DFT results

Formula  Space group  Case  Theory  E$_{f}$ [eV]
Si$_{2}$C  P2/m, no. 10  neutral C self-interstitial ($\mathrm{C_{i}}$), 24-atom cell, Si-rich  DFT-r2SCAN  1.56
Hf$_{3}$PtS$_{4}$Se$_{4}$  Cm, no. 8  neutral vacancy on the Se sublattice ($\mathrm{V_{Se}}$) (site 3 of 4), 24-atom cell, from the pure elements  rev-vdW-DF2  1.74